Compound & Symmetry & System & Theory & Remark & Result \\
\hline
intermetallic Cu$_2$Al & - & (001) surface slab, about 8 Å thick ({0001} on the underlying hexagonal axes), with Ti for the outermost Al & TM & - & density of states within about 0.2 eV of the Fermi level 0.521 states/eV per atom \\
intermetallic YNiAl$_5$ & P4/mmm & Hf atom occupying an Y lattice site, 16.7% Hf & DFT (PBEsol) & - & density of states within about 0.4 eV of the Fermi level 0.336 states/eV per atom \\
BrHK$_2$S & P2$_1$/m & Ba atom occupying a K lattice site (7-fold site), 1 in 12 & DD-r2SCANH & - & calculated widest gap near the Fermi level 4.880 eV; net spin moment of the cell 1 μB; largest spin moment on one atom 0.093 μB \\
intermetallic Nb$_5$Mo$_4$Cu & P4/mmm & - & DFT (r2SCAN) & - & lattice constant a 3.234 Å; lattice constant c 15.64 Å \\
niobium vanadium carbide (Nb$_2$V$_2$C$_3$) & R3m & B atom occupying a C lattice site (site 1 of 3), 1 in 12 & DFT (PBEsol) & - & density of states within about 0.4 eV of the Fermi level 0.597 states/eV per atom \\
La3PSe2 & C2/m & - & DFT (r2SCAN) & - & lattice constant a 7.444 Å; lattice constant b 12.90 Å; lattice constant c 7.497 Å \\
Al$_2$As$_5$BIn$_2$ & R3m & Pb atom occupying an In lattice site (site 2 of 2), 1 in 8 & mBEEF & doubtful: it includes the strain energy of another functional's geometry & substitution energy 1.35 eV \\
intermetallic Ni$_3$ZnAl$_2$ & P4/mmm & (110) facet, 6.1 Å film & hybrid DFT (HSE06) & doubtful: it includes the strain energy of another functional's geometry & surface energy 1.65 J/m2 \\
GeIn$_2$SnTe$_4$ & P2/m & neutral antisite Sn on the Ge sublattice, 32-atom cell & DFT (r2SCAN) & - & density of states within about 0.4 eV of the Fermi level 0.387 states/eV per atom \\
C$_2$SiTaTi$_2$ & P$\bar{3}$m1 & neutral interstitial N atom, 48-atom cell & DFT (r2SCAN) & - & largest shift of a host atom 0.081 Å \\
TiAl6 & C2/m & - & DFT (r2SCAN) & - & volume 16.2 Å³/atom \\
strontium iridium gallium germanide (SrIr$_4$Ga$_2$Ge$_4$) & I$\bar{4}$2m & (001) facet, 4.5 Å film & DFT (r2SCAN) & - & surface energy 1.67 J/m2 \\
intermetallic MgGa$_2$Al$_2$ & I4/mmm & neutral Mg monovacancy, 45-atom cell, from the pure elements & hybrid DFT (HSE06) & doubtful: it includes the strain energy of another functional's geometry & formation energy 0.66 eV \\
ordered InAs$_{0.5}$Sb$_{0.5}$ & P1 & neutral Sb monovacancy (site 1 of 2), 32-atom cell & DFT (r2SCAN) & - & mean outward shift of the defect site's first shell of neighbours -0.221 Å; largest shift of a host atom 0.672 Å \\
intermetallic Ti$_4$RhCo & P4/mmm & - & DFT (PBEsol) & - & bulk modulus 168 GPa \\
ilmenite-type NiO$_3$Ti & - & Mn atom occupying a Ti lattice site, 12.5% Mn & vdW-DF-cx & not the ground state & net spin moment of the cell 19 μB; largest spin moment on one atom 2.739 μB \\
lanthanum iridium oxide (La$_6$IrO$_{12}$) & R$\bar{3}$ & - & DFT (r2SCAN) & - & calculated widest gap near the Fermi level 2.501 eV; calculated gap between filled and empty levels 1.121 eV \\
intermetallic CrIr & P$\bar{6}$m2 & - & DFT (r2SCAN) & - & density of states within about 0.2 eV of the Fermi level 0.855 states/eV per atom; mean Fermi velocity 4.235 10⁵ m/s \\
tin selenide (SnSe) & - & Ga atom occupying a Sn lattice site in a sheet, 1 in 18 & hybrid DFT (HSE06) & - & largest spin moment on one atom 0.204 μB \\
intermetallic HfAuCu$_4$ & F$\bar{4}$3m & - & DFT (PBEsol) & - & density of states within about 0.4 eV of the Fermi level 0.426 states/eV per atom \\
As$_3$Ga$_3$InP & P1 & (010) facet, 8.1 Å film & DFT (PBEsol) & - & electron affinity 4.01 eV \\
Cd$_3$SSe$_5$Zn$_3$ & P3m1 & neutral Se monovacancy (site 3 of 5), 36-atom cell, from the pure elements & DFT (PBEsol) & - & formation energy 2.20 eV \\
vanadium oxide (V$_3$O$_7$) & Pmmn & - & MS1 & - & largest spin moment on one atom 0.935 μB \\
α-MoB2 & P6/mmm & - & DFT (r2SCAN) & - & density of states within about 0.2 eV of the Fermi level 0.478 states/eV per atom; mean Fermi velocity 6.657 10⁵ m/s \\
KBaHgSb & F-43m & - & DFT (r2SCAN) & - & volume 36.0 Å³/atom \\
ordered MgSe$_{0.5}$Te$_{0.5}$ & R$\bar{3}$m & (11$\bar{2}$0) facet, 8.0 Å film & hybrid DFT (HSE06) & - & ionization energy 5.47 eV \\
AsHf$_4$PSb$_2$ & P$\bar{3}$m1 & - & DFT (PBEsol) & - & density of states within about 0.2 eV of the Fermi level 0.208 states/eV per atom; shear modulus (Hill average) 68.92 GPa; Young's modulus (Hill average) 175.1 GPa; elastic constant C11 181.1 GPa; elastic constant C12 86.80 GPa; elastic constant C13 103.0 GPa \\
BaZnP & C2/m & (110) surface, 11.7 Å film & hybrid DFT (HSE06) & - & calculated smallest direct gap 0.933 eV \\
molybdenum oxide (MoO$_2$) & - & (111) surface slab, about 8 Å thick & hybrid DFT (HSE06) & - & calculated band gap 2.40 eV \\
intermetallic Tb$_2$Ni$_2$Sn & P4/mbm & - & PBEsol+DMFT & 4f levels left out & calculated band gap 0.00 eV \\
fcc Au & - & substitutional Nb impurity, 1 in 27 & r2SCAN+SOC & - & density of states within about 0.4 eV of the Fermi level 0.456 states/eV per atom \\
intermetallic Ni$_2$AgIn$_2$ & P$\bar{3}$m1 & (11$\bar{2}$0) facet, 8.6 Å film & DFT (r2SCAN) & - & calculated band gap 0.00 eV \\